Computed values

At the r2SCAN+U level, orthorhombic zinc nickel oxide (Zn₁₀Ni₃O₁₆) [Pmn2₁] shows a G of 63 GPa and a Young's modulus of 168 GPa.
At the DFT (r2SCAN) level, cubic magnesium scandium nitride (MgSc₃N₄) [Pm-3m] shows a current spin polarization (I_maj − I_min)/(I_maj + I_min) of -36 %, a lowest intraband plasma frequency over all polarization directions of 3.19 eV, a maximum plasma frequency over all directions of 3.19 eV, an electron mean free path–resistivity product λρ_0 of 16.2 10⁻¹⁶ Ω m², a ρλ along the best axis of 16.2 10⁻¹⁶ Ω m² and a resistivity × electron MFP, worst axis of 16.2 10⁻¹⁶ Ω m².
At the r2SCAN+U level, orthorhombic praseodymium molybdenum oxide (PrMoO₃) [Pnma] shows a G of 70 GPa and a Young's modulus of 186 GPa.
At the Boltzmann equation in the hybrid HSE06 level, monoclinic lanthanum copper oxide (LaCu₂O₄) [C2/c] (remark: without scattering by spins) shows a highest-to-lowest directional ratio of lattice thermal conductivity κl at 300 K obtained by solving the BTE with HSE06 of 1.34, a phonon thermal conductivity κph in the direction where it is lowest, from the Boltzmann equation with HSE06 at 300 K of 10.03 W m⁻¹ K⁻¹ and a mean phonon thermal conductivity at 300 K from Boltzmann transport with the HSE06 hybrid functional of 11.41 W m⁻¹ K⁻¹.
At the DFT (r2SCAN) level, a (01-15) slab of rhombohedral strontium platinum silicide (SrPt₂Si) [R-3m] shows a specific surface energy of 1.06 J/m².
At the DFT (r2SCAN) level, CaMnNH [P21/m] shows a maximum on-site magnetic moment of 3.39 Bohr magnetons and a net magnetization of 0.00 T.
At the DFT (r2SCAN) level, the (311) orthorhombic Ti₂PoO₆ surface [Pbcn] shows a specific surface energy of 0.81 J/m².
According to hybrid DFT (HSE06), trigonal BiSbTe₄ [P3m1] (remark: without spin-orbit coupling) has a calculated VBM–CBM gap of 0.67 eV.
According to hybrid DFT (HSE06), monoclinic sodium palladium carbide (Na₂PdC₄) [P2₁/c] has a calculated VBM–CBM gap of 2.80 eV.
According to DFT (r2SCAN), orthorhombic dysprosium manganese beryllium boride (Dy₂Mn₂BeB₇) [Pmc2₁] has an E_f of -0.60 eV atom⁻¹.
According to DFT (r2SCAN), the (211) B2 NiIn surface (non-spin-polarized) has a specific surface energy of 1.14 J/m².
According to DFT (r2SCAN), monoclinic SiB₄O₈ [Cc] has a density of 2.82 g/cm3 and a cohesion energy of 6.60 eV atom⁻¹.
According to DFT (r2SCAN), orthorhombic tungsten molybdenum rhenium carbide (W₅Mo₄Re₃C₁₂) [Amm2] has a calculated VBM–CBM gap of 0.00 eV.
According to r2SCAN+rVV10, orthorhombic EuBe₈As₂P₄ [Immm] has a density of 3.78 g/cm3, a formation energy with respect to competing phases of 22 meV per atom and a cohesion energy of 4.04 eV atom⁻¹.
At the r2SCAN+U level, SrMn(CO3)2 [P-1] shows an E_f of -2.19 eV atom⁻¹.
At the DFT (r2SCAN) level, orthorhombic intermetallic ZrTi₂ [Cmcm] shows a calculated VBM–CBM gap of 0.00 eV.
According to r2SCAN, from the optical spectrum, Sc5NbN6 [C2/m] has a plasma frequency ωp of the free electrons of 4.90 eV.
At the a learned potential, on a structure that the potential relaxed and DFT didn't level, tetragonal platinum zirconium selenide (Pt₂ZrSe₄) [I4₁/a] shows a volume of the MLFF-optimized structure without DFT optimization of 20.20 Å³ per atom, a ΔEf with both energy and relaxation from an ML potential instead of DFT of -0.792 eV atom⁻¹ and an energy relative to competing phases from a machine-learning potential, on a geometry optimized with the potential but not with DFT of 74 meV per atom.
According to DFT (r2SCAN), the (101) orthorhombic intermetallic HoScGa surface [Pnma] has a specific surface energy of 1.27 J/m².
According to r2SCAN+rVV10 with independent particles and HSE06's gap, at long wavelengths, trigonal InTeI [P3m1] has a long-wavelength birefringence in the independent-particle approximation of 0.081 and a zero-frequency IPA refractive index n(0) of 2.51.
According to DFT (r2SCAN), YSc2O4 [Cmcm] has a density of 4.86 g/cm3, a cohesion energy of 7.01 eV atom⁻¹ and a DOS(EF) of 0.145 per eV per atom.
According to DFT (r2SCAN), SnBi2Sb2 [P-3m1] has a V/N of 32.4 Å³ per atom.
According to the Bethe-Salpeter equation for an X-ray absorption spectrum (on r2SCAN's bands), cubic NF₃ (nitrogen trifluoride) [F23] has a BSE-calculated cross-section σ at the first peak of the fluorine K-edge NEXAFS spectrum of 4.82 Mb.
At the DFT (r2SCAN) level, trigonal cadmium zinc phosphide (CdZn₂P₂) [P-3m1] shows a G of 23 GPa and a Young's modulus of 64 GPa.